an O vacancy with added N near the interface of amorphous Al2O3 on amorphous InGaZn4O7, 5.2 Å into the amorphous Al2O3 from interface 1 by r2SCAN (remark: one site in one model; a metastable level in HSE06; the same calculation in HSE06 missed its lab check) => ε(+1/0) − E_VBM, a-InGaZn4O7 1.06 eV, ε(0/-1) − E_VBM, a-InGaZn4O7 1.26 eV
interstitial H near the interface of amorphous HfO2 on amorphous InGaZn4O7, 0.7 Å into the amorphous HfO2 from interface 2, bonded to 1 O at charge +1, bonded to 1 In + 1 Zn at charge -1 by HISS (remark: one site in one model; one charge is only metastable; its depth differs with its charge; the same calculation in HSE06 missed its lab check) => ε(+1/-1) − E_VBM, a-InGaZn4O7 4.09 eV